Computed values

Task: estimate the r2SCAN meta-GGA result for double hexagonal close-packed Ce (space group P63/mmc).
Answer: permittivity at 633 nm (ε1) -10 and permittivity at 633 nm (ε2) 46

Task: estimate the r2SCAN meta-GGA result for LaCeRu2Sn2 (space group Cm, monoclinic).
Answer: permittivity at 633 nm (ε1) 5.1 and permittivity at 633 nm (ε2) 20